AgMo5 (#10), uniaxial [001] strain of -2% / PBE / cell parameter a: 2.712 Å / unit-cell parameter b: 4.542 Å / cell length c: 7.800 Å / density: 10.16 g/cm^3 / average nearest-neighbour interatomic distance: 2.668 Å / minimum first-shell coordination distance d_min of Ag: 2.712 Å